First-principles data

Task: estimate the DFT-HSE06 result for NiRuAl2 (#119).
Answer: lowest ω_opt(Γ) (< 0 if imaginary) 108.0 cm⁻¹

Q: What does MACE-MPA-0 (machine-learned potential) give for Si4GePt3 (#146)?
A: The lowest ω_opt(Γ) (< 0 if imaginary) is 33.44 cm⁻¹.